{"compound": "amorphous SiO2 surface bearing 4.1 Si-CH3 groups per square nanometer", "system": "etch step (*O)3Si(CH3) + HCl(g) → (*O)3SiCl + CH4(g) (HCl replacing CH3), reacting Si initially has nearest neighbors O at 1.62, 1.64 and 1.67 Å and C at 1.85 Å and loses its bond to the one at 1.85 Å, 1.45 nm² cell", "method": "rev-vdW-DF2//r²SCAN+rVV10", "remark": "not checked against measurements; one patch of a glass that a learned potential made; one site of one small amorphous model", "adsorption energy before reaction (negative if bound) [eV]": -0.31}
{"compound": "H-passivated Si(100)-(2×1), each dimer atom bonded to one H", "system": "reaction Si-H* + HfCl4 → Si-HfCl3* + HCl (ligand exchange on a hydrogen-ended surface), surface cell area 1.18 nm²", "method": "r²SCAN+rVV10", "remark": "not checked against measurements", "adsorption energy before reaction (negative if bound) [eV]": -0.46, "reaction energy (from the separated reactants to the separated products) [eV]": 1.43, "reaction energy (from the separated reactants to the adsorbed products, before desorption) [eV]": 1.03, "desorption energy of the gaseous product [eV]": 0.40}